Simulation summary

With DFT-r2SCAN, we obtain for Mn3NiPd12 (P4/mmm) a states at the Fermi level per eV per atom of its element (Mn 3d) of 0.16, a states at the Fermi level per eV per atom of its element (Ni 3d) of 2.16 and a states at the Fermi level per eV per atom of its element (Pd 4d) of 0.80. Calculations on SrAu4 (C2/m) with DFT-r2SCAN yield a states at the Fermi level per eV per atom of its element (Sr 4d) of 0.38 and a states at the Fermi level per eV per atom of its element (Au 5d) of 0.072. With DFT-r2SCAN, we obtain for intermetallic La3Pd5 (Cmcm) a states at the Fermi level per eV per atom of its element (La 5d) of 0.58, a states at the Fermi level per eV per atom of its element (La 4f) of 0.064 and a states at the Fermi level per eV per atom of its element (Pd 4d) of 0.11. Calculations on Sc6SbSe2S3 (C2/m) with DFT-r2SCAN yield a states at the Fermi level per eV per atom of its element (Sc 3d) of 0.75, a states at the Fermi level per eV per atom of its element (Sb 5s) of 0.004, a states at the Fermi level per eV per atom of its element (Sb 5p) of 0.12, a states at the Fermi level per eV per atom of its element (Se 4p) of 0.059 and a states at the Fermi level per eV per atom of its element (S 3p) of 0.036. Calculations on intermetallic V3Mo7 (C2/m) with DFT-r2SCAN yield a states at the Fermi level per eV per atom of its element (V 3d) of 0.48 and a states at the Fermi level per eV per atom of its element (Mo 4d) of 0.33. Calculations on Ge2NiSiSr (I4mm) with DFT-r2SCAN yield a states at the Fermi level per eV per atom of its element (Sr 4d) of 0.16, a states at the Fermi level per eV per atom of its element (Ni 3d) of 0.39, a states at the Fermi level per eV per atom of its element (Ge 4s) of 0.052, a states at the Fermi level per eV per atom of its element (Ge 4p) of 0.28 and a states at the Fermi level per eV per atom of its element (Si 3p) of 0.32. Calculations on intermetallic Ba2Sr3Bi3 (P63/mcm) with r2SCAN+rVV10 yield a states at the Fermi level per eV per atom of its element (Ba 5d) of 0.085, a states at the Fermi level per eV per atom of its element (Sr 4d) of 0.18, a states at the Fermi level per eV per atom of its element (Bi 6s) of 0.005 and a states at the Fermi level per eV per atom of its element (Bi 6p) of 0.029. Calculations on the zirconium indium sulfide Zr3InS (Cmcm) with DFT-r2SCAN yield a states at the Fermi level per eV per atom of its element (Zr 4d) of 0.82, a states at the Fermi level per eV per atom of its element (In 5s) of 0.020, a states at the Fermi level per eV per atom of its element (In 5p) of 0.17 and a states at the Fermi level per eV per atom of its element (S 3p) of 0.049. With DFT-r2SCAN, we obtain for Ti3PdAl4 (P4/mmm) a states at the Fermi level per eV per atom of its element (Ti 3d) of 1.17, a states at the Fermi level per eV per atom of its element (Pd 4d) of 0.18 and a states at the Fermi level per eV per atom of its element (Al 3p) of 0.22. With DFT-r2SCAN, we obtain for the lanthanum platinum boride La2Pt5B (I4mm) a states at the Fermi level per eV per atom of its element (La 5d) of 0.16, a states at the Fermi level per eV per atom of its element (La 4f) of 0.034, a states at the Fermi level per eV per atom of its element (Pt 5d) of 0.15 and a states at the Fermi level per eV per atom of its element (B 2p) of 0.22. With DFT-r2SCAN, we obtain for intermetallic YFe4Ga8 (I4/mmm) a states at the Fermi level per eV per atom of its element (Y 4d) of 0.41, a states at the Fermi level per eV per atom of its element (Fe 3d) of 0.70, a states at the Fermi level per eV per atom of its element (Ga 4s) of 0.036 and a states at the Fermi level per eV per atom of its element (Ga 4p) of 0.19. Calculations on intermetallic Mg8Al (I4/mmm) with DFT-r2SCAN yield a states at the Fermi level per eV per atom of its element (Al 3p) of 0.40. With DFT-r2SCAN, we obtain for intermetallic PdPt2Cu5 (I4/mmm) a states at the Fermi level per eV per atom of its element (Pd 4d) of 0.17, a states at the Fermi level per eV per atom of its element (Pt 5d) of 0.32 and a states at the Fermi level per eV per atom of its element (Cu 3d) of 0.14. Calculations on intermetallic Cr2Ni5Rh2 (P-1) with DFT-r2SCAN yield a states at the Fermi level per eV per atom of its element (Cr 3d) of 1.19, a states at the Fermi level per eV per atom of its element (Ni 3d) of 1.12 and a states at the Fermi level per eV per atom of its element (Rh 4d) of 1.13. With DFT-r2SCAN, we obtain for intermetallic Y2Mg3Al2 (Cmmm) a states at the Fermi level per eV per atom of its element (Y 4d) of 0.84 and a states at the Fermi level per eV per atom of its element (Al 3p) of 0.24. Calculations on intermetallic CaIr3Sn2 (P6/mmm) with DFT-r2SCAN yield a states at the Fermi level per eV per atom of its element (Ca 3d) of 0.13, a states at the Fermi level per eV per atom of its element (Ir 5d) of 0.58, a states at the Fermi level per eV per atom of its element (Sn 5s) of 0.043 and a states at the Fermi level per eV per atom of its element (Sn 5p) of 0.27.